{"formula": "GeAs₄S₈(100) surface", "sg": "F4̄3m, no. 216", "xc": "band alignment in G0W0 (on r²SCAN's bands)", "ionisation energy of the most stable surface (G₀W₀) [eV]": 6.07, "electron affinity from one-shot GW [eV]": 4.59}
{"formula": "Si2Se3S", "sg": "C2", "case": "(101) surface", "xc": "band alignment in G0W0 (on r²SCAN's bands)", "remark": "about 0.7 eV less on a face of like energy", "ionisation energy of the most stable surface (G₀W₀) [eV]": 8.01, "electron affinity from one-shot GW [eV]": 4.02}
{"formula": "Ba₃(AsO₄)₂(0001) surface", "sg": "R3̄m, no. 166", "xc": "G0W0@r²SCAN, with the vacuum from r²SCAN", "ionisation energy of the most stable surface (G₀W₀) [eV]": 6.42, "G0W0 electron affinity of the most stable surface [eV]": -0.91}
{"formula": "RbClO₄(001) surface", "sg": "P2₁/m, no. 11", "xc": "band alignment in G0W0 (on r²SCAN's bands)", "remark": "about 0.4 eV more on a face of like energy", "ionisation energy of the most stable surface (G₀W₀) [eV]": 9.72, "G0W0 electron affinity of the most stable surface [eV]": -0.30}
{"formula": "CaMoS₄(001) surface", "sg": "C2/m, no. 12", "xc": "band alignment in G0W0 (on r²SCAN's bands)", "ionisation energy of the most stable surface (G₀W₀) [eV]": 7.53, "electron affinity from one-shot GW [eV]": 5.14}
{"formula": "Ba3H2Si2O6", "sg": "P-3m1", "case": "(0001) surface", "xc": "band alignment in G0W0 (on r²SCAN's bands)", "remark": "a learned potential puts a cut that couldn't be used 0.12 J/m² lower; the crystal distorts in a learned potential", "ionisation energy of the most stable surface (G₀W₀) [eV]": 5.53, "G0W0 electron affinity of the most stable surface [eV]": -1.34}
{"formula": "Ca₃OBr₆(0001) surface", "sg": "P3̄, no. 147", "xc": "band alignment in G0W0 (on r²SCAN's bands)", "ionisation energy of the most stable surface (G₀W₀) [eV]": 9.66, "G0W0 electron affinity of the most stable surface [eV]": 3.54}
{"formula": "NaLi₂Ba₃Lu₂YO₉(110) surface", "sg": "C222₁, no. 20", "xc": "band alignment in G0W0 (on r²SCAN's bands)", "remark": "about 1.3 eV less on a face of like energy", "ionisation energy of the most stable surface (G₀W₀) [eV]": 4.54, "electron affinity from one-shot GW [eV]": -0.54}
{"formula": "HgTiTeO₆(0001) surface", "sg": "P312, no. 149", "xc": "band alignment in G0W0 (on r²SCAN's bands)", "ionisation energy of the most stable surface (G₀W₀) [eV]": 8.16, "electron affinity from one-shot GW [eV]": 5.11}
{"formula": "Ba2Ta2O7", "sg": "I4/mmm", "case": "(001) surface", "xc": "band alignment in G0W0 (on r²SCAN's bands)", "ionisation energy of the most stable surface (G₀W₀) [eV]": 4.46, "electron affinity from one-shot GW [eV]": 0.36}
{"formula": "Cd₇Zn₂S₈Cl₂(001) surface", "sg": "P4̄m2, no. 115", "xc": "band alignment in G0W0 (on r²SCAN's bands)", "ionisation energy of the most stable surface (G₀W₀) [eV]": 8.11, "electron affinity from one-shot GW [eV]": 5.35}
{"formula": "SrSiO3", "sg": "P212121", "case": "(001) surface", "xc": "band alignment in G0W0 (on r²SCAN's bands)", "ionisation energy of the most stable surface (G₀W₀) [eV]": 7.96, "G0W0 electron affinity of the most stable surface [eV]": 0.00}
{"formula": "Ge₂SeS₃(010) surface", "sg": "P2/c, no. 13", "xc": "band alignment in G0W0 (on r²SCAN's bands)", "ionisation energy of the most stable surface (G₀W₀) [eV]": 6.58, "electron affinity from one-shot GW [eV]": 4.49}
{"formula": "CsMgScS₃(010) surface", "sg": "Cmcm, no. 63", "xc": "band alignment in G0W0 (on r²SCAN's bands)", "ionisation energy of the most stable surface (G₀W₀) [eV]": 4.49, "electron affinity from one-shot GW [eV]": 0.36}
{"formula": "Rb₂LiPtF₅(101) surface", "sg": "P4/mmm, no. 123", "xc": "band alignment in G0W0 (on r²SCAN's bands)", "remark": "about 1.6 eV more on a face of like energy", "ionisation energy of the most stable surface (G₀W₀) [eV]": 6.61, "electron affinity from one-shot GW [eV]": 0.43}
{"formula": "hexagonal Be₃N₂(101̄0) surface", "xc": "band alignment in G0W0 (on r²SCAN's bands)", "ionisation energy of the most stable surface (G₀W₀) [eV]": 6.56, "G0W0 electron affinity of the most stable surface [eV]": 1.10}
{"formula": "Ba₆BiAl(BO₃)₆(32̄1̄2) surface", "sg": "R3̄, no. 148", "xc": "band alignment in G0W0 (on r²SCAN's bands)", "ionisation energy of the most stable surface (G₀W₀) [eV]": 6.08, "G0W0 electron affinity of the most stable surface [eV]": 0.15}
{"formula": "LiCoC₄O₄(110) surface", "sg": "P4̄3m, no. 215", "xc": "band alignment in G0W0 (on r²SCAN's bands)", "ionisation energy of the most stable surface (G₀W₀) [eV]": 7.76, "electron affinity from one-shot GW [eV]": 1.05}
{"formula": "K₂Na₄Ba₃O₆(0001) surface", "sg": "P3̄m1, no. 164", "xc": "band alignment in G0W0 (on r²SCAN's bands)", "ionisation energy of the most stable surface (G₀W₀) [eV]": 2.63, "electron affinity from one-shot GW [eV]": -1.80}
{"formula": "Ba₂Sr₂O(O₂)₃(001) surface", "sg": "Pmma, no. 51", "xc": "band alignment in G0W0 (on r²SCAN's bands)", "ionisation energy of the most stable surface (G₀W₀) [eV]": 4.83, "electron affinity from one-shot GW [eV]": -0.59}
{"formula": "Na₂(BH₄)Cl(001) surface", "sg": "P4/nbm, no. 125", "xc": "band alignment in G0W0 (on r²SCAN's bands)", "ionisation energy of the most stable surface (G₀W₀) [eV]": 9.19, "G0W0 electron affinity of the most stable surface [eV]": -0.22}
{"formula": "corundum-type Mg₄Ta₂O₉(0001) surface", "sg": "P3̄c1, no. 165", "xc": "G0W0@r²SCAN, with the vacuum from r²SCAN", "ionisation energy of the most stable surface (G₀W₀) [eV]": 7.14, "G0W0 electron affinity of the most stable surface [eV]": 0.19}
{"formula": "MgBe₂N₂(011̄1) surface", "sg": "P3̄m1, no. 164", "xc": "band alignment in G0W0 (on r²SCAN's bands)", "ionisation energy of the most stable surface (G₀W₀) [eV]": 5.36, "G0W0 electron affinity of the most stable surface [eV]": -0.87}